Computed values

Sc3CAs (space group Cmcm), neutral C vacancy, 30-atom cell, from the pure elements; r2SCAN meta-GGA; ΔEf 1.75 eV
BaPdTe (space group I4_1md); DFT (PBEsol); enthalpy of formation -1.20 eV atom⁻¹
MnFe2PdCo2 (space group P2/m); DFT (PBEsol); total magnetic moment per atom 2.17 μ_B/atom
Pd6Au5Ag (space group P2/m), (001) surface, 20.6 Å thick layer; PET-MAD-S 1.6 (machine-learned potential); specific surface energy 1.20 J/m^2
La3RhAl3Ge2 (space group P31m), neutral La vacancy, 27-atom cell; DFT-LDA; density of states within about 0.4 eV of the Fermi energy 0.472 states/eV per atom
TiNbTa4Ni2Al16 (space group Fmm2); DFT (PBEsol); cell volume per atom 15.3 Å³ per atom
FeCoSi, thin film exposing the (010) face, ~7 Å thick, outermost Co replaced by Zr; DFT (PBEsol); mean nearest-neighbor separation 2.324 Å; thickness between the outermost atoms 7.258 Å; nearest-neighbour distance from a substitution site to the rest of the slab 2.559 Å
Hf3TaRh2 (space group P4/mmm), (110) surface, 4.6 Å film; optB88-vdW; density of states within about 0.2 eV of the Fermi energy 0.868 states/eV per atom
Ga7P3As4 (space group Imm2); HSE06 hybrid DFT; theoretical largest energy gap near the Fermi level 1.878 eV; theoretical E_LUMO − E_HOMO 1.878 eV
Nb3Sb2Te5 (space group I-43m), Sn_Sb defect, 1 in every 8 substituted; r²SCAN+rVV10; M_tot per cell 1 μ_B; largest atomic spin magnetic moment 0.169 μ_B
Ti3MoCu2 (space group P4/mmm); EAM (force field) (remark: doubtful: it relaxed to a cell whose proportions differ from the given one's by over 8%); cell volume per atom 15.4 Å³ per atom
Pt2Ni3 (space group I4/mmm); PBEsol+DMFT; largest long-lived d-shell local moment in the paramagnetic state 0.453 μ_B; largest instantaneous d-shell magnetic moment 1.060 μ_B; QP mass enhancement 1.992